Within DFT-r2SCAN, the non-dissociated 60° dislocation in zinc telluride (ZnTe) [F-43m, #216] (Burgers vector 1/2⟨110⟩, line along ⟨110⟩, glide plane (111), lowest core structure found, dipole array with cores 20 Å apart) (remark: not checked against measurements; a split core, whose energy depends on the cell; depends a little on where the elastic correction puts the line) is found to have a core energy (core radius b, mean of the Te and Zn cores) of 0.278 eV/Å.
The pure-edge Lomer dislocation with b = a/2⟨110⟩ in zinc selenide (ZnSe) [F-43m, #216] (Burgers vector 1/2⟨110⟩, line along ⟨110⟩, glide plane (001), lowest core structure found, dipole array with cores 19 Å apart) was studied in DFT-r2SCAN (remark: not checked against measurements; depends a little on where the elastic correction puts the line; the crystal between the cell's cores is strongly sheared), where its core energy (core radius b, mean of the Se and Zn cores) equals 0.442 eV/Å.